Simulation summary

chd adsorbed on Ru(0001) precovered with 2.5 acac per nm², 1.59 nm² cell, acac: acetylacetonate, chd: 1,3-cyclohexadiene / r2SCAN+rVV10//rev-vdW-DF2 (remark: the same calculation in rev-vdW-DF2 missed its lab check on clean surfaces; the clean surface's cell may differ in width) / change in adsorption energy from the clean surface (positive if weaker) 1.33 eV
Mo(CH2CHCH2)4 adsorbed on Mo(110) precovered with 9.1 O per nm², 1.75 nm² cell / r2SCAN+rVV10//rev-vdW-DF2 (remark: the same calculation in rev-vdW-DF2 missed its lab check on clean surfaces; it binds differently on the clean surface) / change in adsorption energy from the clean surface (positive if weaker) 1.19 eV
H₂O adsorbate on the Rh(211) slab with a pre-existing adlayer of 1.7 Cp rings/nm², slab cell with a surface area of 1.78 nm² / optB88-vdW//rev-vdW-DF2 (remark: the same calculation in rev-vdW-DF2 missed its lab check on clean surfaces; the search may have missed a lower arrangement of the layer; the clean surface's cell may differ in width) / change in adsorption energy from the clean surface (positive if weaker) 0.01 eV
IrF6 adsorbed on Ir(211) precovered with 7.3 CO per nm², 1.09 nm² cell / RPBE//rev-vdW-DF2 (remark: the same calculation in rev-vdW-DF2 missed its lab check on clean surfaces; an adsorbed state may be short-lived; the layer has a lower arrangement that the search missed; it binds differently on the clean surface) / change in adsorption energy from the clean surface (positive if weaker) 1.01 eV
SiCl4 adsorbed on Si-terminated tetragonal MoSi2(112) precovered with 1.8 C6H6 per nm², 1.65 nm² cell / optB88-vdW//rev-vdW-DF2 (remark: the same calculation in rev-vdW-DF2 missed its lab check on clean surfaces; the clean surface's cell may differ in width) / change in adsorption energy from the clean surface (positive if weaker) -0.20 eV
SiH₃SiHSiH₃ adsorbed at Ni/Si-terminated NiSi(111) with 1.3 nm⁻² of pre-adsorbed iPr-amd, 1.54 nm² cell, iPr-amd: N,N'-diisopropylacetamidinate / RPBE//rev-vdW-DF2 (remark: the same calculation in rev-vdW-DF2 missed its lab check on clean surfaces; an adsorbed state may be short-lived; the clean surface's cell may differ in width) / change in adsorption energy from the clean surface (positive if weaker) 1.14 eV
Al(dmap)(CH3) adsorbed on Al-terminated θ-CuAl2(001) precovered with 3.3 dmap per nm², 1.83 nm² cell, dmap: 1-dimethylamino-2-propoxide / rev-vdW-DF2 (remark: this method missed its lab check on clean surfaces; the clean surface's cell may differ in width; it binds differently on the clean surface) / change in adsorption energy from the clean surface (positive if weaker) 2.46 eV
AlH(CH3)2 adsorbed on Al-terminated RuAl(100) precovered with 2.5 Me-amd per nm², 1.61 nm² cell, Me-amd: N,N'-dimethylacetamidinate / RPBE//rev-vdW-DF2 (remark: the same calculation in rev-vdW-DF2 missed its lab check on clean surfaces; the clean surface's cell may differ in width) / change in adsorption energy from the clean surface (positive if weaker) 1.10 eV
Ti(N(CH3)2)2Cl2 adsorbed on Si-terminated C54-TiSi2(111) precovered with 13.9 H per nm², 1.36 nm² cell / RPBE//rev-vdW-DF2 (remark: the same calculation in rev-vdW-DF2 missed its lab check on clean surfaces; the surface itself rearranges; may include a further rebuilding of the surface; it binds differently on the clean surface) / change in adsorption energy from the clean surface (positive if weaker) 0.26 eV
Si₂H₆ adsorbed at Co/Si-terminated CoSi(100) with 1.3 nm⁻² of pre-adsorbed iPr-amd, 1.56 nm² cell, iPr-amd: N,N'-diisopropylacetamidinate / RPBE//rev-vdW-DF2 (remark: the same calculation in rev-vdW-DF2 missed its lab check on clean surfaces; it may split as it lands; an adsorbed state may be short-lived; the clean surface's cell may differ in width) / change in adsorption energy from the clean surface (positive if weaker) 0.62 eV
SiH₃CH₃ adsorbed on the Si-terminated Mo₃Si(110) surface precovered with 17.7 Si atoms/nm², slab cell with a surface area of 1.35 nm² / rev-vdW-DF2 (remark: this method missed its lab check on clean surfaces; the search may have missed a lower arrangement of the layer; it binds differently on the clean surface) / change in adsorption energy from the clean surface (positive if weaker) 0.99 eV
AlH₃(N(CH₃)₃)* on Al/Rh-terminated RhAl(110) precovered with 3.0 CH₂CHCH₂ nm⁻², slab cell with a surface area of 1.01 nm² / optB88-vdW//rev-vdW-DF2 (remark: the same calculation in rev-vdW-DF2 missed its lab check on clean surfaces; it may split as it lands) / change in adsorption energy from the clean surface (positive if weaker) 0.80 eV